DFT results

- clean α-MoO₃(010) surface with an adsorbed Ru_3 cluster, lowest-energy structure lying parallel to the surface: r2SCAN+rVV10 minimum Ru–Ru distance within the cluster 2.44 Å, shortest adsorbate–O(surface) distance 1.95 Å, total Bader charge of the cluster 2.31 e, μ_spin(cluster), Hirshfeld 1.8 Bohr magnetons, adhesion energy relative to the free cluster frozen in its supported geometry (positive = bound) 7.32 eV
- Ru_2 on single-layer WSe₂, lowest-energy structure lying parallel to the surface: r2SCAN+rVV10 (remark: the flat form isn't level) minimum Ru–Ru distance within the cluster 2.30 Å, shortest adsorbate–Se(surface) distance 2.33 Å, total Bader charge of the cluster 0.32 e, μ_spin(cluster), Hirshfeld 3.5 Bohr magnetons, adhesion energy relative to the free cluster frozen in its supported geometry (positive = bound) 2.24 eV
- Ru cluster with 6 atoms on Cu(100), lowest-energy structure lying parallel to the surface: r2SCAN+rVV10 minimum Ru–Ru distance within the cluster 2.35 Å, shortest adsorbate–Cu(surface) distance 2.52 Å, total Bader charge of the cluster -0.33 e, μ_spin(cluster), Hirshfeld 1.1 Bohr magnetons, adhesion energy relative to the free cluster frozen in its supported geometry (positive = bound) 14.62 eV
- a 4-atom Ru cluster on bare GaN(10-10), lowest flat-lying form: r2SCAN+rVV10 minimum Ru–Ru distance within the cluster 2.25 Å, shortest adsorbate–N(surface) distance 1.93 Å, total Bader charge of the cluster 0.38 e, μ_spin(cluster), Hirshfeld 1.6 Bohr magnetons, adhesion energy relative to the free cluster frozen in its supported geometry (positive = bound) 7.15 eV
- AlN(10-10)-supported Ru_2 cluster (bare support), lowest-energy structure lying parallel to the surface: r2SCAN+rVV10 minimum Ru–Ru distance within the cluster 2.27 Å, shortest adsorbate–N(surface) distance 2.00 Å, total Bader charge of the cluster -0.44 e, μ_spin(cluster), Hirshfeld 2.0 Bohr magnetons, adhesion energy relative to the free cluster frozen in its supported geometry (positive = bound) 5.23 eV
- TaC(100)-supported Ru_2 cluster (bare support), lowest-energy structure lying parallel to the surface: r2SCAN+rVV10 minimum Ru–Ru distance within the cluster 2.54 Å, shortest adsorbate–C(surface) distance 1.88 Å, total Bader charge of the cluster -0.64 e, μ_spin(cluster), Hirshfeld 1.4 Bohr magnetons, adhesion energy relative to the free cluster frozen in its supported geometry (positive = bound) 7.95 eV
- adsorbed Ru6 cluster on otherwise adsorbate-free wurtzite ZnO(10-10), minimum-energy piled-up or vertical arrangement: r2SCAN+rVV10 minimum Ru–Ru distance within the cluster 2.22 Å, shortest adsorbate–O(surface) distance 2.14 Å, total Bader charge of the cluster 0.92 e, μ_spin(cluster), Hirshfeld 1.2 Bohr magnetons, adhesion energy relative to the free cluster frozen in its supported geometry (positive = bound) 7.21 eV
- a 4-atom Ru cluster on bare α-Al2O3(0001), lowest heaped or upright form: r2SCAN+rVV10 minimum Ru–Ru distance within the cluster 2.40 Å, shortest adsorbate–O(surface) distance 2.11 Å, total Bader charge of the cluster 0.00 e, μ_spin(cluster), Hirshfeld 8.0 Bohr magnetons, adhesion energy relative to the free cluster frozen in its supported geometry (positive = bound) 4.82 eV
- MgO(100)-supported Ru_5 cluster (bare support), lowest-energy structure lying parallel to the surface: r2SCAN+rVV10 (remark: the flat form isn't level) minimum Ru–Ru distance within the cluster 2.20 Å, shortest adsorbate–O(surface) distance 2.09 Å, total Bader charge of the cluster -0.63 e, μ_spin(cluster), Hirshfeld 5.7 Bohr magnetons, adhesion energy relative to the free cluster frozen in its supported geometry (positive = bound) 3.92 eV
- Ru5 cluster on defective freestanding 1L-MoS₂, with 1 of every 16 top-face S atoms missing, lowest-energy structure lying parallel to the surface: r2SCAN+rVV10 minimum Ru–Ru distance within the cluster 2.41 Å, shortest adsorbate–S(surface) distance 2.13 Å, total Bader charge of the cluster 0.91 e, μ_spin(cluster), Hirshfeld 3.7 Bohr magnetons, adhesion energy relative to the free cluster frozen in its supported geometry (positive = bound) 9.42 eV
- ruthenium cluster (n = 3) on a graphene support, minimum-energy piled-up or vertical arrangement: r2SCAN+rVV10 minimum Ru–Ru distance within the cluster 2.24 Å, shortest adsorbate–C(surface) distance 2.07 Å, total Bader charge of the cluster 0.64 e, μ_spin(cluster), Hirshfeld 2.0 Bohr magnetons, adhesion energy relative to the free cluster frozen in its supported geometry (positive = bound) 2.51 eV
- Ru2 supported on (2×1)-reconstructed Si₀.₅Ge₀.₅(100) with a single H bonded to each atom of every surface dimer, lowest-energy motif found, surface reactions not excluded: r2SCAN+rVV10 (remark: an atom lies within the surface; it reacts with the surface, and a lower structure may well be missing) minimum Ru–Ru distance within the cluster 3.00 Å, shortest adsorbate–Si(surface) distance 2.22 Å, total Bader charge of the cluster -1.70 e, μ_spin(cluster), Hirshfeld 0.0 Bohr magnetons, adhesion energy relative to the free cluster frozen in its supported geometry (positive = bound) 7.76 eV
- supported Ru_6 cluster on bare θ-TaN(0001), Ta-terminated, lowest-energy structure lying parallel to the surface: GGA-PBEsol minimum Ru–Ru distance within the cluster 2.65 Å, shortest adsorbate–Ta(surface) distance 2.49 Å, total Bader charge of the cluster -3.56 e, μ_spin(cluster), Hirshfeld 0.0 Bohr magnetons, adhesion energy relative to the free cluster frozen in its supported geometry (positive = bound) 29.32 eV